Computed values

compound	space group	system	functional	remark	result
zirconium titanium hydride (ZrTi$_2$H$_4$)	Fd$\bar{3}$m	at the r2SCAN equilibrium geometry	r2SCAN + Boltzmann transport with a constant mean free path	this method missed its lab check; its Fermi surface is small, so slight doping could change this greatly; the bands' parts of the mean Hall coefficient nearly cancel, so unequal scattering could change even its sign	apparent charge-carrier density from the modulus of the mean Hall constant at 295 K 0.139 ×10²² cm⁻³; Hall mobility at 295 K divided by the mean free path in nm 1.80 cm² V⁻¹ s⁻¹
SiCl4 adsorbed on fluorinated α-Al2O3(1-102), with 8.2 terminal F and 8.2 bridging F per nm²	-	coverage 0.82 per nm², intact	r2SCAN+rVV10	the surface is metastable, as it has a lower form; at best metastable, as a reacted form is lower in r2SCAN+rVV10	q$_{ads}$ (Bader, net) 0.08 e; E$_{vac}$(after adsorption) − E$_{vac}$(before adsorption) -1.06 eV
O on N's site in a stack of amorphous HfO2 between TiN(001) electrodes with 5.2 more O per nm²	-	in the electrode's outer plane at interface 1, at a site bonded to 1 Hf + 5 Ti, 8.6×10¹³ per cm²	DFT (PBEsol)	one site in one model; not checked against measurements	formation energy with E$_F$ at the electrode Fermi level, relative to O$_2$ and N$_2$ molecules -2.29 eV
substitutional Mo on one Si site 1.5 Å below the Si-terminated IrSi(011) surface	-	cell edges b₀ < a₀ < c₀	BEEF-vdW on rescaled rev-vdW-DF2 geometries	the same calculation in rev-vdW-DF2 missed its lab check on pure metals; a whole plane shifted sideways, so it may depend on the slab's size	energy to replace one silicon atom with molybdenum using the elemental solids as reservoirs 2.18 eV
(Lu, Ta) co-doped rutile TiO$_2$ with 1 Lu and 1 Ta on Ti sites in 8 formula units	-	lowest-energy arrangement identified, zero stress, space group Cm (No. 8)	r2SCAN+rVV10	not checked against measurements	Lu effective coordination number 6; maximum Lu displacement from the ideal position 0.01 Å; average Ta–ligand bond length 1.980 Å; shortest Ta bond length 1.950 Å; Ta effective coordination number 5.9; maximum Ta displacement from the ideal position 0.07 Å
Si	-	substitutional C adjacent to the H interstitial (C$_\text{Si}$–H$_\text{i}$), charge 0, C3v symmetry, local vibrational mode: the highest of 4, mainly a stretch of C-H	r2SCAN meta-GGA	the harmonic and anharmonic values are both rough; the neighbours' giving way would lower it by roughly 2%	anharmonic fundamental wavenumber without mode coupling 2171 1/cm; anharmonic first-overtone frequency 3787 1/cm; anharmonic fundamental frequency with H replaced by D 1679 1/cm; frequency ratio r = ω_H/ω$_D$ including anharmonicity 1.293; anharmonic frequency shift relative to the harmonic value -14.6 %
gas-phase ion-pair formation e⁻ + HNEt2 → CH3CHNHCH2CH3⁺ + H⁻ + e⁻	-	parent molecule: diethylamine	PBE0-D3(BJ)//ωB97X-D3(BJ)	not checked against measurements	minimum energy thermochemically required for the reaction at 0 K 8.37 eV
O$_2$* on β-Ga$_2$O$_3$(010) fluorinated with 2.9 on-top and 8.7 bridging F per nm²	-	adsorbed without dissociation, 0.73/nm²	r2SCAN+rVV10	the surface is metastable, as it has a lower form	q$_{ads}$ (Bader, net) 0.01 e; E$_{vac}$(after adsorption) − E$_{vac}$(before adsorption) -0.19 eV; magnitude of the net Hirshfeld spin moment on the adsorbate 1.95 Bohr magnetons
the gas-phase dissociative electron attachment e⁻ + GeCl(OEt) → Ge(OEt)⁻ + Cl	-	-	ωB97M-V//ωB97X-D3(BJ)	not checked against measurements	minimum energy thermochemically required for the reaction at 0 K 3.71 eV
gas-phase ion-pair formation e⁻ + Mo(C4H6) → Mo⁻ + 1,3-C4H6⁺ + e⁻	-	ligand: butadiene	ωB97M-V//ωB97X-D3(BJ)	not checked against measurements; a ground state's spin is unsure	minimum energy thermochemically required for the reaction at 0 K 9.30 eV
Zr-Cu-Bi compound Zr$_5$CuBi$_3$	P6$_3$/mcm	at the r2SCAN equilibrium geometry	PBEsol + Boltzmann transport with a constant mean free path	not checked against measurements	transverse ordinary magnetoresistance Δρ/ρ$_0$ (three-axis mean, B × mean free path = 100 T·nm) 3.2 %; transverse ordinary magnetoresistance Δρ/ρ$_0$ (three-axis mean, B × mean free path = 1000 T·nm) 58 %; three-axis-averaged longitudinal orbital magnetoresistance at Bλ = 100 T·nm 1.5 %; three-axis-averaged longitudinal orbital magnetoresistance at Bλ = 1000 T·nm 21 %
Ni	Fm$\bar{3}$m	He interstitial (He$_\text{i}$), ferromagnetic, under 1 bar of He, if no compound forms	RPBE	not checked against measurements	log10 of the equilibrium concentration of dissolved He in atoms per host atom at 100 °C -69.0; log10 of the equilibrium concentration of dissolved He in atoms per host atom at 400 °C -40.8; log10 of the equilibrium concentration of dissolved He in atoms per host atom at 800 °C -27.6